First-principles data

## CsCl-type quicklime
GGA-PBEsol results
hole mass (harmonic mean over directions): 0.701 m_e